First-principles data

Q: What does rev-vdW-DF2 give for the band of the Si-O stretch of O bonded to Hf and Si (mixed with the motion of the slab's own bonds; one mode per cell) at the reacting site after the step O-H* + HfCl4 → O-HfCl3* + HCl on amorphous SiO<sub>2</sub> with 4.1 OH/nm² (in-plane cell area of 1.5 nm²) (remark: one small patch, and a learned potential made the glass; the product may have lower forms)?
A: The average length of the stretching bonds is 1.599 Å.